Simulation summary

Task: estimate the r2SCAN+rVV10 result for ordered Cd0.2Zn0.8Se in I-4m2.
Answer: mass per unit volume 5.43 g/cm^3, ΔE vs. competing phases 9 meV per atom and E_coh 2.96 eV/atom

Task: estimate the r2SCAN+U+rVV10 result for trirutile-type Al2TeO6.
Answer: mass per unit volume 5.36 g/cm^3 and ΔE vs. competing phases -130 meV per atom

Task: estimate the r2SCAN+U result for ilmenite-type manganese metagermanate in R-3.
Answer: mass per unit volume 5.57 g/cm^3 and ΔE vs. competing phases -11 meV per atom
When MnGeO3 (orthopyroxene, Pbca) is measured, the density is 4.777 g/cm³ (calculated from lattice constants, X-ray diffraction).

Q: What does hybrid DFT (HSE06) give for Y4CuTe3 in Cmmm?
A: The mass per unit volume is 5.97 g/cm^3 and the ΔE vs. competing phases is 46 meV per atom.

Task: estimate the r2SCANh result for Ca8In15AsO32 in R-3m (no spin).
Answer: mass per unit volume 5.51 g/cm^3

Q: What does DFT (r2SCAN) give for Zn3Ta2O8 in C2/c?
A: The mass per unit volume is 7.14 g/cm^3, the ΔE vs. competing phases is 0 meV per atom and the E_coh is 5.72 eV/atom.

Task: estimate the DFT (r2SCAN) result for V3Mn3Si2 in R3m.
Answer: mass per unit volume 6.58 g/cm^3, ΔE vs. competing phases 45 meV per atom, E_coh 4.52 eV/atom and density of states at the Fermi level 0.41 per eV per atom

Task: estimate the r2SCAN+rVV10 result for SrAc2Bi9 in P4/mmm.
Answer: mass per unit volume 10.42 g/cm^3, ΔE vs. competing phases 17 meV per atom, E_coh 3.31 eV/atom and density of states at the Fermi level 0.49 per eV per atom